Computed values

## a parallel bilayer of GaSe-type AlS on HfS2 sliding from AbC AbbA to AbC BccB stacking, sites lettered from the bottom, anions in capitals, strained to a common lattice
HSE06-D3(BJ) on r2SCAN+rVV10 geometries results
remark: not checked against measurements
change in the electrostatic potential step (top vacuum minus bottom vacuum): -34.2 mV
switchable 2D polarization (half the absolute change in out-of-plane dipole moment per unit area): 0.152 pC/m

## parallel bilayer of GaSe-type InS on SnSe2 sliding from AbC AbbA to AbC BccB stacking, stacking written from the bottom layer up, anion sites capitalized, lattice mismatch fully accommodated by strain
HSE06-D3(BJ) on r2SCAN+rVV10 geometries results
remark: not checked against measurements
change in the electrostatic potential step (top vacuum minus bottom vacuum): -12.0 mV
switchable 2D polarization (half the absolute change in out-of-plane dipole moment per unit area): 0.053 pC/m

## bilayer of α-In<sub>2</sub>Se<sub>3</sub>-type Ga<sub>2</sub>Te<sub>3</sub> (fourfold side down) on α-In<sub>2</sub>Se<sub>3</sub>-type Ga<sub>2</sub>Te<sub>3</sub> (fourfold side up) sliding from AcBbA BcCaB to AcBbA CaAbC stacking, atomic planes listed from the bottom, A/B/C for anions and a/b/c for cations
rev-vdW-DF2 results
remark: not checked against measurements; rough, as the gap is nearly or fully closed; a layer's own planes slip at some shifts, so it may keep its form only by symmetry
change in the electrostatic potential step (top vacuum minus bottom vacuum): 26.3 mV
switchable 2D polarization (half the absolute change in out-of-plane dipole moment per unit area): 0.116 pC/m